Calculations on the reaction GeH4(g) → GeH3* + H* (dissociative adsorption) at neighbouring atoms of two dimers in one row (bare Si and bare Si) on clean silicon (001) surface with a 2×1 reconstruction (2.36 nm² slab cell) with HSE06-D3(BJ)//r2SCAN+rVV10 (remark: r2SCAN+rVV10 missed its lab check on barriers) yield an activation barrier (from the adsorbed state) of 0.39 eV and a transition-state energy (relative to the separated reactants) of -0.14 eV.

Calculations on the reaction O-H* + Ru(C6H6)(chd) → O-Ru(C6H6)(chd·H)* (Ru(C6H6)(chd) = (benzene)(1,3-cyclohexadiene)ruthenium) on methylated amorphous SiO2 (a model of SiOCH), with 2.8 Si-CH3 and 1.4 OH per nm² (1.45 nm² cell) with ωB97M-V//r2SCAN+rVV10 (remark: r2SCAN+rVV10 missed its lab check on barriers; a lower path may exist; one patch of a glass that a learned potential made; the slab may have a lower form) yield an activation barrier (from the adsorbed state) of 1.04 eV and a transition-state energy (relative to the separated reactants) of 0.13 eV.